Calculated properties

formula	case	method	remark	relative energy with respect to the ferroelectric Pca2_1 film [meV per formula unit]
tetragonal (P42/nmc) HfO2 with Y on 6.25% of the cation sites and compensating vacancies on 1.56% of the O sites	clamped to the polar phase's (111) plane at 0% biaxial strain, in its own lowest orientation, one quasi-random Hf30Y2O63 cell	HSE06 on r2SCAN+rVV10 geometries	the same calculation in r2SCAN+rVV10 missed its lab check	38.6
N-doped monoclinic ZrO2 (P21/c) with N on 3.12% of anion sites and charge-compensating vacancies on 1.56% of O sites	epitaxially matched to polar-phase (001) at -2% in-plane biaxial strain, oriented to minimize its own energy, Zr32O61N2 cell	LDA	not checked against measurements	-29.5